With HSE06, we obtain for BPSe4 (space group I-4, no. 82) a computed minimum vertical gap between the valence and conduction bands of 2.53 eV and a computed Eg (with SOC) of 1.96 eV.

Calculations on Ca6MgCu2 (space group Immm, no. 71) with r2SCAN yield a maximum ρλ over the transport axes of 28.2 ×10⁻¹⁶ Ω m².

Calculations on Rb2PbCdCl6 (space group Fm-3m, no. 225) with r2SCAN+rVV10 yield a highest nuclear quadrupole resonance frequency of chlorine of 9.35 MHz.

Calculations on CsVO3 (space group Pbcm, no. 57) with r2SCAN yield a K/G of 1.86, a compressional wave velocity of 3.26 km s⁻¹, a transverse speed of sound of 1.82 km s⁻¹, a mean acoustic wave velocity of 2.03 km s⁻¹, a TD of 225 K and a minimum lattice thermal conductivity κ_min of 0.53 W/mK.

With r2SCAN+rVV10, we obtain for Sr(ClO4)2·9H2O (space group Cmcm, no. 63) a cell volume per atom of 8.9 Å^3/atom.

With r2SCAN, we obtain for MgMnB4 (space group Cmmm) a CIELAB lightness of 75, a color coordinate a* of -4, a b* (CIELAB color) of 4 and a chroma C* of 6.

Calculations on Mo2Fe3Ni (space group P63/mmc) with r2SCAN yield a CIELAB lightness of 84, a color coordinate a* of 0.00, a b* (CIELAB color) of 1 and a chroma C* of 1.

Calculations on K6U2Mo4O21 (space group P-1, no. 2) with r2SCAN yield a mean Bader effective charge QB of K of 0.89 e, a mean Bader effective charge QB of U of 3.07 e, a mean Bader effective charge QB of Mo of 2.70 e and a mean Bader effective charge QB of O of -1.06 e.

With r2SCAN, we obtain for BaCuP (space group P63/mmc, no. 194) a mean atoms-in-molecules (AIM) basin volume for Ba of 25.9 Å3, a mean atoms-in-molecules (AIM) basin volume for Cu of 17.1 Å3 and a mean atoms-in-molecules (AIM) basin volume for P of 26.9 Å3.

With r2SCAN, we obtain for CoMn2Te4 (space group Fd-3m, no. 227) a mean Bader effective charge QB of Co of 0.45 e, a mean Bader effective charge QB of Mn of 0.94 e and a mean Bader effective charge QB of Te of -0.58 e.

Calculations on IrSi2 (space group Cmce, no. 64) with r2SCAN (remark: metallic, and in good metals electrons carry most of the heat) yield a κel at room temperature from the Wiedemann–Franz relation of 46 W/mK, a K/G of 2.24, a compressional wave velocity of 6.05 km s⁻¹, a transverse speed of sound of 3.20 km s⁻¹, a mean acoustic wave velocity of 3.58 km s⁻¹, a TD of 435 K and a minimum lattice thermal conductivity κ_min of 1.2 W/mK.

With r2SCAN, we obtain for Mg2CuAuSb2 (space group Pm, no. 6) a mean atoms-in-molecules (AIM) basin volume for Mg of 6.5 Å3, a mean atoms-in-molecules (AIM) basin volume for Cu of 19.3 Å3, a mean atoms-in-molecules (AIM) basin volume for Au of 29.8 Å3 and a mean atoms-in-molecules (AIM) basin volume for Sb of 32.7 Å3.

Calculations on BaV8O21 (space group P-1) with r2SCAN yield a mean atoms-in-molecules (AIM) basin volume for Ba of 25.7 Å3, a mean atoms-in-molecules (AIM) basin volume for V of 6.7 Å3 and a mean atoms-in-molecules (AIM) basin volume for O of 14.4 Å3.

Calculations on LuNi7O12 (space group Im-3, no. 204) with r2SCAN+U yield a reflectivity at 450 nm of 30 %, a reflectivity at 550 nm of 27 %, a reflectivity at 633 nm of 30 % and a reflectivity at 650 nm of 31 %.

With r2SCAN, we obtain for ZnBeO2 (space group I-42d) a band gap pressure coefficient of 21.8 meV/GPa, a computed volume deformation potential of the band gap aV of -3.95 eV, a computed change in the smallest direct energy gap per unit volumetric strain of -3.95 eV and a bulk modulus (K) of 181 GPa.

With r2SCAN, we obtain for Ag2Au3Ga2 (space group C2/m, no. 12) a ħω_p (intraband, unscreened) of 5.85 eV, a minimum unscreened plasma energy over polarizations of 5.24 eV, a plasmonic FOM (−Re ε/Im ε) at 633 nm of 0.99, a solar absorptance of an opaque sample of 25 %, a T_lum (film thickness 10 nm) of 22 % and a bandwidth of hyperbolic dispersion of 0.00 eV.

With r2SCAN+SOC, we obtain for C7H8BrNO2 (space group P21/c, no. 14) a r²SCAN bandgap including SOC of 3.01 eV.

With r2SCAN shifted to the HSE06 gap, we obtain for Bi4Cu3V2O14 (space group P-1) a direct absorption edge (α = 1 μm⁻¹) of 3.63 eV, a computed excess of the optical onset over the energy gap of 0.08 eV, a direct absorption edge (α = 10 μm⁻¹) of 3.91 eV, a direct contribution to the absorption coefficient at 589 nm of 0.00 per μm and a η_max of an ideal 0.5 μm thick solar cell (direct transitions only) of 0.6 %.

Calculations on Ir2MoGa (space group P4/mmm) with r2SCAN yield a mean atoms-in-molecules (AIM) basin volume for Ir of 17.3 Å3, a mean atoms-in-molecules (AIM) basin volume for Mo of 12.5 Å3 and a mean atoms-in-molecules (AIM) basin volume for Ga of 9.9 Å3.

With r2SCAN, we obtain for LiAc4CuO8 (space group Cmmm, no. 65) an effective mass of holes in the a direction of 1.5 m_0, an effective hole mass along the crystallographic c axis of 1.9 m_0 and a b-axis hole mass mh,b of 2.8 m_0.

Calculations on KTlVCl4 (space group I4mm, no. 107) with r2SCAN+U+rVV10 yield an E_f of -1.66 eV atom⁻¹.

Calculations on CaIrVO6 (space group C2/c) with r2SCAN yield a convex hull distance ΔE_hull of 123 meV per atom, a cohesive energy of the solid of 5.47 eV atom⁻¹, a volumetric mass density of 5.68 g/cm3 and a DFT+SOC formation energy of -2.046 eV atom⁻¹.

Calculations on Sr2CuO2(CO3) (space group I4/m, no. 87) with r2SCAN yield a nearest-neighbour C–O distance of 1.28 Å, a nearest-neighbour Cu–O distance of 1.95 Å and a nearest-neighbour Sr–O distance of 2.50 Å.

Calculations on Ca2Rh4AlSi3 (space group P-4m2, no. 115) with r2SCAN yield a mean atoms-in-molecules (AIM) basin volume for Ca of 12.7 Å3, a mean atoms-in-molecules (AIM) basin volume for Rh of 23.0 Å3, a mean atoms-in-molecules (AIM) basin volume for Al of 7.2 Å3 and a mean atoms-in-molecules (AIM) basin volume for Si of 14.5 Å3.

With r2SCAN, we obtain for CaCoGe2 (space group Cmcm, no. 63) an electronic density of states at the Fermi level N(EF) of 0.55 per eV per atom.

With r2SCAN, we obtain for La2MgCu2 (space group P4/mbm) a reflectivity at 450 nm of 45 %, a reflectivity at 550 nm of 51 %, a reflectivity at 633 nm of 60 % and a reflectivity at 650 nm of 63 %.

With r2SCAN, we obtain for Ba2MgAl2 (space group C2/m, no. 12) a real relative permittivity (n² − k²) at 633 nm of 0.76 and an imaginary permittivity ε″ at 633 nm of 17.

With r2SCAN shifted to the HSE06 gap, we obtain for Ba2NbO(PO4)2F (space group P21, no. 4) a direct absorption edge (α = 1 μm⁻¹) of 4.87 eV, a computed excess of the optical onset over the energy gap of 0.04 eV, a direct absorption edge (α = 10 μm⁻¹) of 5.19 eV, a direct contribution to the absorption coefficient at 589 nm of 0.00 per μm and a η_max of an ideal 0.5 μm thick solar cell (direct transitions only) of 0.0 %.

Calculations on CaIn7 (space group Fm-3m, no. 225) with r2SCAN yield an elastic shear modulus of 12.9 GPa, a Young modulus of 35.0 GPa, a Poisson's ratio of 0.36, a volumetric mass density of 6.70 g/cm3, a bulk modulus (K) of 41.9 GPa and a universal anisotropy index A^U of 0.05.

With GW (G0W0@r2SCAN), we obtain for CaAl2O4 (space group P21/m, no. 11) a computed minimum vertical gap between the valence and conduction bands of 8.22 eV, a spectral weight of the quasiparticle peak at the VBM of 0.82 and a quasiparticle renormalization factor Z at the CBM of 0.86.

Calculations on Ba4Au3Bi (space group I4/mmm) with r2SCAN yield an E_f of -0.86 eV atom⁻¹.

Calculations on NiAs-type CoSe (space group P63/mmc, no. 194) with r2SCAN yield a net magnetization of 0.70 Bohr magnetons per atom.